Simulation summary

| formula | symmetry | system | method | remark | result |
|---|---|---|---|---|---|
| ErIn₂Ga₄ | Cmmm, #65 | - | r2SCAN | 4f levels left out | theoretical E<sub>g</sub> 0.00 eV |
| LiNbB<sub>4</sub> | P6/mmm | spin-orbit: if heavy | r²SCAN with the coupling to phonons | - | γ (r2SCAN, with SOC correction if any) 1.48 mJ/(mol K²) |
| delafossite AgScO<sub>2</sub> | R-3m | gap: G0W0, wavelength: 193, thickness: 500 | r²SCAN with independent particles and G0W0's gap, where absorption reaches 1 per μm | by direct transitions alone, 0.61 eV above the indirect gap | E(α = 1 μm⁻¹) 4.35 eV |
| CeTh<sub>4</sub>O<sub>10</sub> | I4/mmm | - | HSE06 | - | heat of formation -3.91 eV atom⁻¹ |
| HfGeBr<sub>4</sub>Cl<sub>2</sub> (100) surface | Cm | - | r2SCAN | - | specific surface energy 0.02 J m⁻² |
| AlTi<sub>3</sub>Mo<sub>2</sub>N<sub>3</sub> | P4/mmm | - | r2SCAN | - | heat of formation -1.20 eV atom⁻¹ |
| K<sub>2</sub>AuBi | Cmcm | temperature: 600, bands: hse06, carriers: electrons, doping: 19 | AMSET without the carriers' screening of phonons (r²SCAN's bands fitted to HSE06's, with spin-orbit coupling) | - | n-type carrier mobility at 600 K computed with AMSET 20 cm² V⁻¹ s⁻¹; AMSET-calculated n-type mobility at 600 K along the axis with the second-highest mobility 8 cm² V⁻¹ s⁻¹; relative contribution of polar optical phonons to electron scattering in the pure crystal at 600 K 98 %; 1/τ<sub>POP</sub> (electrons, pure crystal, 600 K) 206.4 per ps; μ<sub>n</sub> from AMSET at 600 K and 10¹⁹ electrons/cm³ 19 cm² V⁻¹ s⁻¹; n-type electrical conductivity from AMSET at a carrier density of 10¹⁹ cm⁻³ and T = 600 K 30 S/cm |
| PbHfSe3 | Pnma | temperature: 300 | r²SCAN+rVV10 | - | lattice contribution to the thermal conductivity at 300 K, maximized over direction (Boltzmann equation, r2SCAN functional) 2.44 W/m·K; κ<sub>L</sub> (avg., isotopically pure, 300 K, r2SCAN-BTE) 1.21 W/m·K; 4-phonon to total scattering rate ratio for heat-carrying modes (phonon BTE, r2SCAN, 300 K) 14.5 %; r2SCAN BTE mean free path Λ<sub>50</sub> at 50% thermal conductivity accumulation at 300 K 21.5 nm; r2SCAN phonon thermal conductivity in the a direction at 300 K from Boltzmann transport theory 0.67 W/m·K; BTE-calculated b-direction phonon thermal conductivity κ<sub>ph</sub> at 300 K in r2SCAN 2.44 W/m·K |
| Hf<sub>3</sub>TaN<sub>2</sub> | P-3m1 | - | r2SCAN | - | volume 14.8 Å³/atom |
| Li<sub>3</sub>Mn<sub>3</sub>Sn<sub>2</sub> | Pn-3m | - | r2SCAN | - | shear modulus 29 GPa; E-modulus 74 GPa |
| Sc<sub>2</sub>MoTc<sub>3</sub> (11-22) surface | P6<sub>3</sub>/mmc | - | r2SCAN | - | specific surface energy 2.42 J m⁻² |
| MoAlSi | P3212 | - | r2SCAN | - | shear modulus 132 GPa; E-modulus 321 GPa |
| Pd<sub>2</sub>AgSi<sub>3</sub>Sb<sub>2</sub>P<sub>6</sub> (111) surface | I-42m | - | PBEsol | - | specific surface energy 0.88 J m⁻² |
| Mg<sub>3</sub>Te<sub>2</sub>Se<sub>2</sub> | P2<sub>1</sub>/c | - | HSEsol | - | heat of formation -1.05 eV atom⁻¹ |
| Zr<sub>3</sub>Ti<sub>2</sub>MoN | Fd-3m | - | r2SCAN | - | volume 17.0 Å³/atom |
| TlLaSe<sub>2</sub> (100) surface | Fd-3m | - | r²SCAN+rVV10 | - | valence band maximum below the vacuum level 4.50 eV |
| Zn<sub>2</sub>AsN<sub>3</sub> | Cmc2<sub>1</sub> | - | r²SCAN+rVV10 | - | theoretical E<sub>g</sub> 1.95 eV |
| YAlS<sub>3</sub> | Ama2 | - | Meep, on r²SCAN+rVV10 with the gap of HSE06 | - | metalens zone efficiency at 532 nm 44 % |
| SrMg<sub>3</sub>Cd<sub>2</sub> | P6/mmm | compare: mixture | LDA | - | volume in the local-density approximation 24.29 Å³/atom; LDA-calculated formation enthalpy ΔH<sub>f</sub> at 0 K -0.206 eV atom⁻¹ |
| Mg<sub>3</sub>H<sub>4</sub>O | P3m1 | - | r2SCAN | - | volume 11.0 Å³/atom |
| YTiN<sub>2</sub> | R-3m | - | r2SCAN | - | shear modulus 156 GPa; E-modulus 379 GPa |
| Bi<sub>2</sub>GaO<sub>5</sub> | Cmc2<sub>1</sub> | - | r²SCAN+rVV10 | - | mass per unit volume 8.48 g/cm3; cohesive energy 4.20 eV atom⁻¹; DOS at E<sub>F</sub> 0.18 per eV per atom |
| MgAl<sub>2</sub>WN<sub>4</sub> | P6<sub>3</sub>/mmc | - | HSE06 | - | volume 10.0 Å³/atom |
| Nb<sub>6</sub>InSb (312) surface | Pm-3 | - | PBEsol | - | specific surface energy 2.23 J m⁻² |
| KAgTa<sub>2</sub>Si<sub>4</sub>O<sub>14</sub> | Pc | - | HSEsol | - | theoretical minimum direct band gap 5.41 eV; theoretical E<sub>g</sub> (with SOC) 5.30 eV; mass per unit volume 4.70 g/cm3; energy above the convex hull of competing phases 15 meV atom⁻¹ |
| VF<sub>2</sub> | Pa-3 | temperature: 300 | HSE06 | without scattering by spins | κ<sub>L</sub> along the highest-κ<sub>L</sub> direction (BTE, HSE06, 300 K) 14.97 W/m·K; Tr(κ<sub>L</sub>)/3 of the isotope-pure crystal at 300 K from the phonon Boltzmann equation with HSE06 14.97 W/m·K; HSE06 lattice thermal conductivity in the a direction at 300 K from the phonon BTE 14.97 W/m·K; HSE06-BTE κ<sub>l</sub> ∥ b at 300 K 14.97 W/m·K; component of the lattice thermal conductivity tensor along c at 300 K (DFT-HSE06, BTE) 14.97 W/m·K |
| Ba<sub>3</sub>Pd<sub>2</sub> | P-3m1 | - | r2SCAN | - | width of the spectral range with hyperbolic behavior 0.00 eV; CIE 1976 a,b chroma 3; color coordinate L* 67; CIELAB a* 1; yellowness (b*) -3; smallest eigenvalue of the plasma frequency tensor 2.22 eV |
| CdGa24P24S | R3m | no spin | r²SCANh | - | heat of formation -0.55 eV atom⁻¹ |
| NaAgSnS<sub>3</sub> | Cc | gap: G0W0, wavelength: 193, period: 100, width: 30, height: 150 | r²SCAN with the gap of G0W0@r²SCAN, with independent particles | - | film RI at 193 nm 2.29; Im(ñ) of the film at 193 nm 1.13 |
| ThZrRu<sub>2</sub> | Fm-3m | - | PBEsol | - | mass per unit volume 11.40 g/cm3; energy above the convex hull of competing phases 201 meV atom⁻¹; DOS at E<sub>F</sub> 0.67 per eV per atom |
| ordered ZnSnSb<sub>1.5</sub>P<sub>0.5</sub> | C2 | - | r²SCAN+rVV10 | - | volume 28.6 Å³/atom |
| Na<sub>3</sub>CaAg<sub>8</sub> | R3m | - | phonons alone in r²SCAN, at 300 K | - | electron MFP at 300 K 18.0 nm |